Ge(100)-(2×1), with one Cl on each dimer atom, surface Ge atom (bonded to 2 Ge, and to 2 O of the adsorbate; 3.6 Å below the adsorbate-free surface's top heavy atom) beside reacted RuO4 (inserted into a surface bond), coverage 0.78 per nm² by PBEsol ΔSCF on r²SCAN+rVV10 geometries (remark: its lab check passed, but had no case like this; a 3p hole stands in for the 3d one; other products may be lower) -> BE(Ge 3d5/2) relative to E_vac of the surface prior to adsorption (single-line experimental calibration) 36.12 eV, ΔBE(Ge 3d5/2) vs. the substrate peak 0.92 eV